Calculated properties

| compound | case | method | remark | deformation energy of the surface [eV] | deformation energy of the adsorbate [eV] | interaction energy of the deformed adsorbate and surface [eV] | nonlocal dispersion term of the adsorption energy [eV] |
|---|---|---|---|---|---|---|---|
| ZrCp(NMe2)3 adsorbed on hydroxylated monoclinic HfO2(-111), with 2.3 terminal OH and 2.3 bridging OH per nm² | molecularly adsorbed at 0.76 per nm² | r2SCAN+rVV10 | - | 0.53 | 1.01 | -3.11 | -0.92 |
| InMe3 adsorbed on amorphous SiO2 with 4.1 F per nm² | molecularly adsorbed at 0.69 per nm² | r2SCAN+rVV10 | one small patch, and a learned potential made the glass; the surface is metastable, as it has a lower form | 0.03 | 0.03 | -0.66 | -0.43 |